r2SCAN gives PrTl3 (space group Pm-3m) an imaginary dielectric function ε2 (interband only) at 3 eV of 11 and an imaginary dielectric function ε2 (interband only) at 5 eV of 4.8.
r2SCAN gives BaAu2Al2 (space group I4/mmm, #139) a cell volume per atom of 23.5 Å^3/atom.
r2SCAN predicts that Hf4N3S (space group P63/mmc) has an imaginary dielectric function ε2 (interband only) at 3 eV of 4.2 and an imaginary dielectric function ε2 (interband only) at 5 eV of 5.1.
r2SCAN+U predicts that NiMnF6 (space group R-3, #148) has a modulus of rigidity (G) of 39.6 GPa, an elastic modulus of 89.5 GPa, a Poisson's ratio of 0.13, a mass per unit volume of 4.12 g cm⁻³, an incompressibility K of 35.5 GPa and a universal anisotropy index A^U of 2.7.
r2SCAN+rVV10 gives Ba4Bi2P (space group C2/m, #12) a cell volume per atom of 40.0 Å^3/atom.
r2SCAN predicts that Zr3Zn4Ga2 (space group C2/m) has a mean net atomic charge of Zr from Bader analysis of 1.36 e, a mean net atomic charge of Zn from Bader analysis of -0.59 e and a mean net atomic charge of Ga from Bader analysis of -0.85 e.
r2SCAN gives Ag2GeTeO6 (space group R3, #146) a number of electrons in occupied 5s states per Te atom of 0.8, an occupied Te 5s band centre relative to the VBM of -10.61 eV, a number of electrons in occupied 5p states per Te atom of 1.3, an occupied Te 5p band centre relative to the VBM of -6.30 eV, a number of electrons in occupied 2p states per O atom of 5.0 and an occupied O 2p band centre relative to the VBM of -3.68 eV.
r2SCAN predicts that La3RhAu2 (space group C2/m) has a number of electrons in occupied 5d states per La atom of 2.1, an occupied La 5d band center relative to the Fermi level of -2.37 eV, a number of electrons in occupied 4f states per La atom of 0.2, an occupied La 4f band center relative to the Fermi level of -2.25 eV, a number of electrons in occupied 4d states per Rh atom of 8.4 and an occupied Rh 4d band center relative to the Fermi level of -2.63 eV.